Calculated properties

## Mo (Im-3m), N_i defect
PBEsol + defect scattering theory results
residual resistivity per atomic percent in the dilute limit: 5.69 μΩ cm per at.%

## H-terminated Si(001)-(2×1) apart from the reaction site, with one subsurface Ge atom directly below the reaction site, reaction SiH2Cl2(g) → SiH2Cl* + Cl* (dissociative adsorption) at the two atoms of one dimer (bare Si and bare Si), cell cross-section 2.36 nm² parallel to the surface
transition-state theory on ωB97M-V//r2SCAN+rVV10 results
remark: r2SCAN+rVV10 missed its lab check on barriers
decadic logarithm of the rate per available site in 1/s, from the gas phase over the barrier, at 1 Torr and 400 °C: 3.6
decadic logarithm of the rate per available site in 1/s, from the gas phase over the barrier, at 1 Torr and 600 °C: 3.2
decadic logarithm of the rate per available site in 1/s, from the gas phase over the barrier, at 1 Torr and 800 °C: 2.9
decadic logarithm of the rate per available site in 1/s, from the gas phase over the barrier, at 1 Torr and 1000 °C: 2.7
log10 k (s⁻¹) for barrier crossing from the adsorbed state, 400 °C: 10.9
log10 k (s⁻¹) for barrier crossing from the adsorbed state, 600 °C: 11.1